{"formula": "single-layer ZrSe₂ stacked on polar single-layer Ga₂Se₃ with the α-In₂Se₃ structure", "case": "1×1 on 1×1 cells, the polar layer strained to fit", "xc": "r2SCAN+rVV10", "remark": "not checked against measurements", "biaxial strain of the α-In2Se3-type Ga2Se3 layer [%]": 0.40, "biaxial strain in the ZrSe₂ layer [%]": 0.00}
{"formula": "single-layer SnSe₂ stacked on polar single-layer Ga₂Se₃ with the α-In₂Se₃ structure", "case": "1×1 on 1×1 cells, the polar layer strained to fit", "xc": "r2SCAN+rVV10", "remark": "not checked against measurements", "biaxial strain of the α-In2Se3-type Ga2Se3 layer [%]": 1.04, "biaxial strain in the SnSe₂ layer [%]": 0.00}